amorphous In-Ga-O with In:Ga = 1:5, O atom (neighbours Ga at 1.78 Å (which has 4 O), Ga at 1.86 Å (5 O); 2.41 Å from the defect) at an O vacancy (charge +2; the missing O was bonded to 3 Ga; nearest metals Ga at 1.9 Å, Ga at 2.2 Å, Ga at 2.8 Å, Ga at 3.0 Å and Ga at 3.3 Å) by LAK with a full core hole on r2SCAN geometries (remark: such values missed their lab check; a learned potential made the glass; includes a lasting rearrangement of the glass) => defect-induced shift of the same atom's O K-edge onset -1.20 eV, change in oxygen K-edge X-ray absorption centroid energy from that of the same atom without the defect -0.44 eV
amorphous InGaZnO4 of low density (5.53 g/cm³), O atom (neighbours Ga at 1.80 Å (which has 4 O), In at 2.13 Å (5 O), In at 2.20 Å (5 O); 2.74 Å from the defect) at an O vacancy (charge 0; the missing O was bonded to 2 In and 2 Ga; nearest metals Ga at 1.8 Å, In at 1.9 Å, Ga at 2.4 Å, In at 2.6 Å and Ga at 3.4 Å) by r2SCAN with a full core hole (remark: such values missed their lab check; a learned potential made the glass) => defect-induced shift of the same atom's O K-edge onset 0.00 eV, change in oxygen K-edge X-ray absorption centroid energy from that of the same atom without the defect -0.26 eV